Simulation summary

With PBEsol, we obtain for Co$_7$Ta (P4/mmm) a largest spin moment on one atom of 1.794 μB. Calculations on silicon(IV) oxide (P6$_2$22) with PBE yield a transverse speed of sound in a polycrystal of 3.541 km/s and an elastic Debye temperature of 494.7 K. In the lab, it shows a transverse speed of sound of 4.015 km/s (β-quartz, single crystal, 1000 K, Hill average from single-crystal constants, resonance). In the lab, SiO2 (α, P3121) shows a Debye temperature of 572 K (calorimetric, from low-temperature specific heat).